Calculated properties

Within r2SCAN, ScPd8Ga2 (space group C2/m) is found to have a closest Pd–Ga contact distance of 2.47 Å and a closest Sc–Pd contact distance of 2.63 Å.
cubic Nb3ScBa4O12 (space group Im-3m) was studied in r2SCAN, where its volume per atom equals 13.9 Å³ per atom.
Within r2SCAN+rVV10, rhombohedral TlFrH (space group R-3m) is found to have a real part of the relative permittivity at 633 nm of 1.1 and an imaginary part of the dielectric function at 633 nm of 6.9.
Within r2SCAN, hexagonal ZnTa4C2P (space group P-6m2) is found to have a shear modulus μ of 136 GPa, a Young's modulus E of 334 GPa, a ν of 0.23, a ρ_calc of 12.6 g cm⁻³, a bulk modulus (K) of 207 GPa and an A_U of 0.13.
tetragonal Zn2Pt3Ti (space group P4/mmm) was studied in r2SCAN, where its shear modulus μ equals 79.5 GPa, its Young's modulus E equals 210 GPa, its ν equals 0.32, its ρ_calc equals 14.5 g cm⁻³, its bulk modulus (K) equals 199 GPa and its A_U equals 0.49.
Within HSE06, monoclinic Ag3GeF9 (space group C2/c) is found to have a calculated band-gap energy of 1.04 eV.
CsK2InBi2 (space group Ibam) was studied in r2SCAN+rVV10, where its number of electrons in occupied 5p states per In atom equals 1.9, its number of electrons in occupied 6s states per Bi atom equals 1.7, its occupied Bi 6s band centre relative to the VBM equals -9.91 eV, its number of electrons in occupied 6p states per Bi atom equals 4.1 and its occupied Bi 6p band centre relative to the VBM equals -1.03 eV.
Within HSE06, triclinic C16H14CdN6S4 (space group P-1) is found to have a calculated min. direct gap of 3.41 eV and a calculated band gap with SOC of 3.37 eV.
C12H15Cl2NO4 (space group P-1) was studied in r2SCAN+rVV10 shifted to the HSE06 gap, where its refractive index at 38° from [001] at a wavelength of 589 nm equals 1.58, its n (λ = 589 nm, E at 50° to a) equals 1.79 and its refractive index at 589 nm for light polarized at 16° to b equals 1.85.
tetragonal Nb2HfTe2 (space group I4/mmm) was studied in r2SCAN+rVV10, where its avg. Bader vol. (Hf) equals 16.1 Å^3, its avg. Bader vol. (Nb) equals 18.7 Å^3 and its avg. Bader vol. (Te) equals 30.7 Å^3.
triclinic Hf2PaNa3Te6 (space group P-1) was studied in r2SCAN+rVV10, where its Pa spin moment magnitude (with SOC) equals 1.11 μ_B and its Hf spin moment magnitude (with SOC) equals 0.46 μ_B.
Within r2SCAN, tetragonal Al4Mo2Er (space group I4/mmm) (remark: metallic, and in good metals electrons carry most of the heat) is found to have a Pugh's ratio B/G of 1.52, a longitudinal elastic wave velocity (v_l) of 6.42 km s⁻¹, a transverse sound velocity of 3.80 km s⁻¹, an average sound velocity of 4.21 km s⁻¹, a Debye characteristic temperature of 487 K and an amorphous limit of the lattice thermal conductivity of 1.2 W/(m K).
Within r2SCAN, monoclinic Bi3Ba4TlO12 (space group C2/m) is found to have an unscreened intraband plasma energy of 1.69 eV, a smallest eigenvalue of the unscreened plasma frequency tensor of 1.59 eV, a lowest plasmon frequency of 0.59 eV, an onset of interband transitions of 0.92 eV, a width Δ(ħω) of the transparency band above the plasmon of 0.33 eV and an α_s (opaque sample) of 77 %.
Within r2SCAN, CsBaPO4 (space group P21/m) is found to have an average Bader charge of Cs of 0.89 e, an average Bader charge of Ba of 1.64 e, an average Bader charge of P of 3.83 e and an average Bader charge of O of -1.59 e.
SrZnAsI (space group R-3m) was studied in r2SCAN+rVV10, where its electric field gradient (EFG) V_zz at strontium nuclei equals -1.38 ×10²¹ V/m², its quadrupole asymmetry parameter for strontium equals 0.00, its absolute value of the nuclear quadrupole coupling constant of strontium equals 10.2 MHz, its highest NQR transition frequency for Sr equals 1.69 MHz, its electric field gradient (EFG) V_zz at zinc nuclei equals -0.72 ×10²¹ V/m² and its quadrupole asymmetry parameter for zinc equals 0.00.
Within r2SCAN shifted to the HSE06 gap, orthorhombic AlSr2SbS5 (space group Cmc21) is found to have a refractive index along the a axis at 589 nm of 2.86, an index of refraction for b-polarized light (589 nm) of 2.60 and a refractive index n in the crystallographic c direction at λ = 589 nm of 2.75.
monoclinic Ti2Pr2O7 was studied in r2SCAN shifted to the HSE06 gap, where its n(0) equals 2.17, its electronic part of the relative permittivity (ε_el) equals 4.70, its real refractive index (589 nm) equals 2.23, its zero-frequency electronic birefringence Δn(0) equals 0.063, its birefringence Δn at 589 nm equals 0.068 and its Abbe number V_d equals 28.
monoclinic Hf5InS8 (space group C2/m) was studied in r2SCAN, where its density of states at the Fermi level equals 0.51 per eV per atom.
hexagonal ordered Ba0.5Sr0.5Pd2Ge (space group P-6m2) was studied in r2SCAN, where its average Bader charge of Ba equals 1.28 e, its average Bader charge of Sr equals 1.42 e, its average Bader charge of Pd equals -0.63 e and its average Bader charge of Ge equals -0.09 e.
hexagonal Zn3Au2Y (space group P6/mmm) was studied in r2SCAN, where its unscreened intraband plasma energy equals 4.88 eV, its smallest eigenvalue of the unscreened plasma frequency tensor equals 4.16 eV, its lowest plasmon frequency equals 10.22 eV, its −ε′/ε″ (633 nm) equals 0.77, its α_s (opaque sample) equals 33 % and its VLT (10 nm film) equals 40 %.
Sr2MgBiSb (space group Cmc21) was studied in r2SCAN+rVV10, where its closest Mg–Bi contact distance equals 2.89 Å, its closest Mg–Sb contact distance equals 2.95 Å and its closest Sr–Bi contact distance equals 3.31 Å.
triclinic C32H28Br2N8O2 (space group P-1) was studied in r2SCAN+rVV10, where its number of electrons in occupied 2p states per C atom equals 2.8, its occupied C 2p band centre relative to the VBM equals -4.89 eV, its number of electrons in occupied 1s states per H atom equals 0.6, its occupied H 1s band centre relative to the VBM equals -5.65 eV, its number of electrons in occupied 2p states per O atom equals 4.5 and its occupied O 2p band centre relative to the VBM equals -4.45 eV.
CaBi (space group C2/m) was studied in r2SCAN+rVV10, where its volume per atom equals 31.5 Å³ per atom.
Within r2SCAN, monoclinic AlGa2MnS6 (space group C2/c) is found to have a b-axis electron effective mass of 0.62 m_e, a conduction-band effective mass at 15° from the a axis of 1.4 m_e and a m_e* at 15° from the ab-plane normal of 3.7 m_e.